Q: What does HSE06 on r²SCAN geometries give for an O atom (bonded to 2 In, 1 Ga and 1 Zn; 3.11 Å from the defect) at an O vacancy holding two H (charge +2; as one H on metal and a hydroxyl; the missing O was bonded to 2 In, 1 Ga and 1 Zn; nearest metals Ga at 2.0 Å, In at 2.2 Å, Zn at 2.5 Å, In at 2.5 Å and Zn at 3.2 Å) in amorphous InGaZnO4 (a-InGaZnO4) (remark: such values missed their lab check; a learned potential made the glass)?
A: The nuclear quadrupole coupling constant C_Q of ¹⁷O is -1.52 MHz.